Calculated properties

Formula & Space group & System & Functional & Surface energy [J m-2] \\
\hline
ScIrGe & P-62m & (10-11) surface & r2SCAN & 1.90 \\
Na3NdBr6 & R-3 & (10-14) surface & r2SCAN+rVV10 & 0.24 \\
Zr5Ni4Al & P4/m, tetragonal & (201) surface plane, spin-restricted & r2SCAN & 1.84 \\
MnGaAl2 & I4/mmm, tetragonal & (112) surface plane & r2SCAN & 0.88 \\
LiSbS & P4/nmm, tetragonal & (101) surface plane & r2SCAN+rVV10 & 0.35 \\
Ni3Sn-type Ni3In & - & (21-30) surface plane & r2SCAN & 1.54 \\
Ba2BiIrO6 & R-3, rhombohedral & (10-14) surface plane & r2SCAN & 0.67 \\
BaAgGa6 & P4/mmm, tetragonal & (211) surface plane & r2SCAN & 0.82 \\